Simulation summary

When gaseous guan (name: the neutral radical of the N,N'-diisopropyl-2-dimethylamidoguanidinato ligand) is calculated with ωB97X-D3(BJ), the algebraically smallest Hirshfeld charge of an individual CH3 moiety is 0.01 e, the highest net charge on an individual CH3 group from Hirshfeld population analysis is 0.07 e, the Hirshfeld group charge of each CH is 0.04 e, the lowest Hirshfeld (stockholder) charge at any one nitrogen centre is -0.15 e, the Hirshfeld charge of the most positive nitrogen atom is -0.14 e and the Hirshfeld partial atomic charge on the carbon without a bonded hydrogen neighbour is 0.13 e. We ran ωB97X-D3(BJ) on gaseous Si2H5(NiPr2) (name: (diisopropylamino)disilane) and found that its algebraically smallest Hirshfeld charge of an individual CH3 moiety is 0.01 e, its highest net charge on an individual CH3 group from Hirshfeld population analysis is 0.02 e, its algebraically smallest Hirshfeld charge of an individual CH moiety is 0.06 e, its highest net charge on an individual CH group from Hirshfeld population analysis is 0.07 e, its N Hirshfeld charge is -0.24 e and its SiH2 group charge (Hirshfeld) is 0.10 e. We ran ωB97X-D3(BJ) on gaseous Hguan (name: N,N'-diisopropyl-N'',N''-dimethylguanidine) and found that its algebraically smallest Hirshfeld charge of an individual CH3 moiety is 0.00 e, its highest net charge on an individual CH3 group from Hirshfeld population analysis is 0.08 e, its algebraically smallest Hirshfeld charge of an individual CH moiety is 0.03 e, its highest net charge on an individual CH group from Hirshfeld population analysis is 0.06 e, its minimum q_Hirshfeld over N atoms not bonded to H is -0.24 e and its maximum partial charge (Hirshfeld) on one N with no bonded H neighbors is -0.12 e. When gaseous OtBu (name: tert-butoxyl radical) is calculated with ωB97X-D3(BJ), the algebraically smallest Hirshfeld charge of an individual CH3 moiety is 0.02 e, the highest net charge on an individual CH3 group from Hirshfeld population analysis is 0.05 e, the Hirshfeld partial atomic charge on the carbon without a bonded hydrogen neighbour is 0.04 e, the O Hirshfeld charge is -0.14 e, the minimum stockholder (Hirshfeld) spin population summed over the atoms of one CH3 group is 0.02 and the highest spin population of a single CH3 unit from Hirshfeld analysis is 0.09.